Calculated properties

Crystal & Case & Method & Remark & Quadrupole coupling C_Q of ¹⁷O [MHz] & Field-gradient asymmetry η \\
\hline
amorphous indium zinc oxide with an atomic In:Zn ratio of 1:5 & O atom (bonded to 4 Zn; 3.29 Å from the defect) at interstitial H (charge +1; as a hydroxyl; nearest metals Zn at 2.4 Å, Zn at 2.5 Å, Zn at 2.5 Å, Zn at 2.6 Å and Zn at 2.6 Å) & DFT (r2SCAN) & such values missed their lab check; a learned potential made the glass; includes a lasting rearrangement of the glass & -2.33 & 0.62 \\
amorphous In-Ga-Zn-O (In:Ga:Zn = 3:2:1) & O atom (bonded to 1 In and 2 Ga at 1.85 to 2.07 Å), pristine, quenched model 5 & DFT (r2SCAN) & such values missed their lab check; a learned potential made the glass & 5.26 & 0.44 \\
amorphous InGaZnO4 & O atom (bonded to 3 In and 1 Ga; 3.61 Å from the defect) at an O vacancy with one H 2.3 Å away (charge -1; as H on metal; the missing O was bonded to 3 In and 1 Ga; the metals nearest to the vacant site are In at 1.9 Å, In at 1.9 Å, Ga at 2.1 Å, In at 2.6 Å and Ga at 3.6 Å) & DFT (r2SCAN) & such values missed their lab check; a learned potential made the glass; it may ionize in a larger cell; metals trap two of the electrons, and in HSE06 such forms are almost never as stable as charge +1 & -2.53 & 0.45 \\
amorphous In-Ga oxide (In:Ga = 1:1) & O atom (bonded to 1 In and 2 Ga; 2.66 Å from the defect) at an O vacancy (charge 0; the missing O was bonded to 2 In and 2 Ga; nearest metals Ga at 1.3 Å, In at 1.9 Å, In at 2.2 Å, Ga at 2.6 Å and Ga at 3.6 Å) & DFT (r2SCAN) & such values missed their lab check; a learned potential made the glass & 5.49 & 0.45 \\